{"compound": "α-cristobalite SiO2(101) with 4.9 single silanols per nm²", "system": "band of the Si-O stretch of OH bonded to Si (the lower in wavenumber of 2 such; one mode per cell) at the reacting site after the step O-SiH3* + H2O → O-SiH2(OH)* + H2 (earlier: SiH3(NiPr2) binds at O-H and loses NiPr2 as HNiPr2), 1.6 nm² cell", "method": "r²SCAN+rVV10", "remark": "the product may have lower forms", "average length of the bonds undergoing the stretching vibration [Å]": 1.645, "Cartesian interatomic force constant along the bond [eV/Å²]": 25.2, "fraction of the band's vibrational character from the assigned motion [%]": 76}
{"compound": "clean Si(001)-(2×1) surface", "system": "band of the Si-Si stretch of SiH bonded to two Cl and Si (mixed with the motion of the slab's own bonds; symmetric Si-Cl stretch of Cl bonded to Si; one mode per cell) at the reacting site after the step SiH2Cl2(g) → SiHCl2* + H* (at the two atoms of one dimer (bare Si and bare Si)), 2.4 nm² supercell", "method": "DFT-PBEsol", "remark": "the product may have lower forms", "average length of the bonds undergoing the stretching vibration [Å]": 2.329}